Formula, Case, Functional, Remark, Isotropic hyperfine parameter for ⁶⁹Ga [MHz], Principal value of A(⁶⁹Ga) with the smallest magnitude [MHz], Gallium-69 principal hyperfine parameter A of intermediate magnitude [MHz], Largest-magnitude ⁶⁹Ga A-tensor principal component [MHz]
a-Ga-Zn-O (cation ratio Ga:Zn = 5:1), "Ga atom (neighbours O at 1.88, 1.88 and 1.94 Å; H at 1.61 and 2.03 Å; nearest metal Ga at 3.00 Å; 1.61 Å from the defect) at an O vacancy holding two H (charge +1; as two H on metals; the missing O was bonded to 2 Ga and 1 Zn; nearest metals Ga at 1.8 Å, Ga at 2.2 Å, Zn at 2.3 Å, Ga at 2.9 Å and Ga at 3.2 Å)", LAK on r²SCAN geometries, a learned potential made the glass; the structure isn't a minimum in HSE06; the isotropic part lacks core polarization; this form is never the stable one in HSE06, -200, -173, -210, -218
reduced-density amorphous InGaZnO4 (ρ = 5.53 g cm⁻³), "Ga atom (neighbours O at 1.82, 1.84, 1.85 and 1.85 Å; nearest metal In at 3.03 Å; 4.74 Å from the defect) at an O vacancy with one H 2.3 Å away (charge 0; as H on metal; the missing O was bonded to 1 Ga and 2 Zn; the metals nearest to the vacant site are Ga at 1.6 Å, Zn at 2.0 Å, Zn at 2.7 Å, Ga at 3.0 Å and Ga at 3.7 Å)", r2SCAN meta-GGA, not checked against measurements; a learned potential made the glass; the structure isn't a minimum in HSE06; it may ionize in a larger cell; this method's Ga and In couplings were 30 to 70% too small in two measured radicals; the isotropic part lacks core polarization; this form is never the stable one in HSE06, 57.6, 55.8, 55.9, 61.2